{"compound": "Pt", "space_group": "Fm-3m", "system": "no spin", "measured": "Pt (Fm-3m): density = 21.4 g/cm³ (at STP), cohesive energy = 565.4 kJ/mol", "method": "r²SCAN", "density [g/cm³]": 21.18, "cohesive energy of the solid [eV per atom]": 5.68, "DOS at the Fermi level [per eV per atom]": 1.916}
{"compound": "Cu3Ti4TaO12", "space_group": "P63/mcm", "method": "HSE", "bandgap calculated with spin–orbit coupling (SOC) [eV]": 2.39}
{"compound": "hexagonal Re₃Ta₂V", "space_group": "P6₃/mmc", "method": "r²SCAN", "bulk modulus [GPa]": 290}
{"compound": "triclinic S₃₁Si₁₆", "space_group": "P1", "method": "r2SCAN+rVV10", "STH binding energy [eV]": 0.73, "self-trapped hole level depth [eV]": 1.48}
{"compound": "trigonal Hf₆MgN₃S₆", "space_group": "P-31m", "method": "OFR2", "cell volume per atom [A^3/atom]": 16.5}
{"compound": "Ni4B3", "space_group": "C2/c", "measured": "Ni4B3 (orthorhombic, Pnma): formation enthalpy = -179.1 kJ/mol (298 K)", "method": "r²SCAN", "formation energy from the elements [eV per atom]": -0.28}
{"compound": "monoclinic Al₆O₁₁Sn", "space_group": "C2/m", "method": "HSE", "calculated bandgap energy [eV]": 4.60}
{"compound": "monoclinic lead zinc niobate", "space_group": "Cm", "method": "r²SCAN", "magnetization M [μ_B/atom]": 0.00}